Calculated properties

formula & functional & D_calc [g/cc] & formation energy ΔE_cp relative to the most competing phases [meV per atom] & cohesive energy [eV/atom] \\
\hline
pyrite-type osmium ditelluride & r2SCAN+rVV10 & 11.17 & 5 & 4.62 \\